Simulation summary

Task: estimate the HSE06 on r2SCAN geometries result for an O atom (neighbours Ga at 1.83 Å (which has 5 O), Zn at 1.92 Å (4 O), Zn at 1.93 Å (3 O); 2.93 Å from the defect) at an O vacancy (charge 0; the missing O was bonded to 1 Ga and 3 Zn; nearest metals Zn at 1.4 Å, Zn at 1.8 Å, Zn at 1.8 Å, Ga at 3.2 Å and Zn at 3.2 Å) in a-Ga-Zn-O (cation ratio Ga:Zn = 1:2) (remark: such values missed their lab check; a learned potential made the glass; includes a lasting rearrangement of the glass).
Answer: quadrupole coupling C_Q of ¹⁷O 3.71 MHz and field-gradient asymmetry η 0.25

Task: estimate the LAK on r2SCAN geometries result for an O atom (bonded to 1 Ga and 2 Zn; 3.78 Å from the defect) at an O vacancy (charge 0; the missing O was bonded to 2 Ga and 1 Zn; nearest metals Zn at 1.5 Å, Ga at 1.6 Å, Ga at 2.5 Å, Zn at 3.0 Å and Ga at 3.3 Å) in a-Ga-Zn-O (cation ratio Ga:Zn = 1:1) (remark: such values missed their lab check; a learned potential made the glass).
Answer: quadrupole coupling C_Q of ¹⁷O 4.53 MHz